Crystal; Symmetry; System; Theory; Result
Zr3In2N; P4132; -; DFT (r2SCAN); "shear modulus 76 GPa; Young's modulus 193 GPa"
CaZn₄O₅; No. 156; -; hybrid DFT (HSE06); calculated band gap 2.03 eV
In₅Bi; No. 155; -; DFT (PBEsol); "density 8.10 g/cm³; energy above competing phases 21 meV/atom; states at Fermi level 0.48 per eV per atom"
MgZn₁₅Be₁₆Te₃₂ (100) surface; No. 119; -; DFT (r2SCAN); surface energy 0.36 J/m2
Pb₅Zr₂Ti₃O₁₅; No. 25; Hᵢ; the study of a defect (r2SCAN, against HSE06's band edges); defect's formation energy in mid-gap, under the growth that favours it 0.35 eV
hexagonal Laves phase ScOs₂; -; -; DFT (r2SCAN); bulk modulus 252 GPa
LaY₂Pt₉; No. 166; -; DFT (r2SCAN); energy of formation -1.03 eV/atom
chalcopyrite CuGaTe₂; No. 122; -; the study of doping limits (r2SCAN+rVV10, against HSE06's band edges); "p-type doping limit above the valence-band top -0.41 eV; n-type doping limit below the conduction-band bottom 0.76 eV"
Na₂Cu₂ThTe₄; No. 12; -; hybrid DFT (HSE06); calculated band gap 0.85 eV
ScBO₃; No. 15; -; DFT (r2SCAN); calculated band gap 4.85 eV
Hf4CuN2; Cmcm; -; DFT (r2SCAN); "shear modulus 120 GPa; Young's modulus 300 GPa"
AgVP₂Te₆; No. 1; -; r2SCAN+rVV10; barrier to sliding 1.96 meV/Å²